Simulation summary

decomposition of adsorbed CHCHCCHC to adsorbed CHCCHC and adsorbed CH on the Ir(100) surface was studied in harmonic transition-state theory on RPBE//rev-vdW-DF2, where its log₁₀ of the forward rate constant kf (s⁻¹) at 200 °C equals 0.6, its log₁₀ of the forward rate constant kf (s⁻¹) at 300 °C equals 2.8, its log₁₀ of the forward rate constant kf (s⁻¹) at 400 °C equals 4.4 and its log10 kb (s⁻¹ per site, unit coverages) at 300 °C equals -1.9. the reaction AlI3* → AlI2* + I* on Al/Rh-terminated RhAl(110) precovered with 5.9 Cl per nm² (1.01 nm² cell) was studied in harmonic transition-state theory on optB88-vdW//rev-vdW-DF2 (remark: the same calculation in rev-vdW-DF2 missed its lab check on clean surfaces' barriers; an adsorbate has partly split; a ligand has nearly left the adsorbed molecule; the saddle has no imaginary mode on a rigid slab; may be too fast, as any rise to the separated fragments isn't counted), where its log₁₀ of the forward rate constant kf (s⁻¹) at 200 °C equals 8.8, its log₁₀ of the forward rate constant kf (s⁻¹) at 300 °C equals 9.5 and its log₁₀ of the forward rate constant kf (s⁻¹) at 400 °C equals 9.9. Ta(CH₃O)₂(NH₃)* → Ta(CH₃O)₂(NH₂)* + H* on the N-terminated ε-TaN(10-11) surface was studied in harmonic transition-state theory on RPBE//rev-vdW-DF2, where its log₁₀ of the forward rate constant kf (s⁻¹) at 200 °C equals 6.3, its log₁₀ of the forward rate constant kf (s⁻¹) at 300 °C equals 7.3, its log₁₀ of the forward rate constant kf (s⁻¹) at 400 °C equals 8.1 and its log10 kb (s⁻¹ per site, unit coverages) at 300 °C equals -3.3. Within harmonic transition-state theory on RPBE//rev-vdW-DF2, the reaction HCOOH* → HCOO* + H* on Rh(211) precovered with 1.7 acac per nm² (1.78 nm² cell, acac: acetylacetonate) is found to have a log₁₀ of the forward rate constant kf (s⁻¹) at 200 °C of 11.4, a log₁₀ of the forward rate constant kf (s⁻¹) at 300 °C of 11.7, a log₁₀ of the forward rate constant kf (s⁻¹) at 400 °C of 11.9 and a log10 kb (s⁻¹ per site, unit coverages) at 300 °C of 3.6.